First-principles data

r²SCAN predicts that Br at an interstitial site in cubic W (Pm-3n, cubic) (most stable site, Br next to 5 W) has a vibrational energy ħω of Br in the fixed host (lowest of three modes) of 38 meV, a vibrational energy ħω of Br in the fixed host (middle of three modes) of 38 meV and a vibrational energy ħω of Br in the fixed host (highest of three modes) of 38 meV.
r²SCAN gives Br at an interstitial site in trigonal NTa2 (P-31m, trigonal) (most stable site, Br next to 6 Ta and 3 N, host Ta/N displaced off the lattice sites) a vibrational energy ħω of Br in the fixed host (lowest of three modes) of 20 meV, a vibrational energy ħω of Br in the fixed host (middle of three modes) of 30 meV and a vibrational energy ħω of Br in the fixed host (highest of three modes) of 43 meV.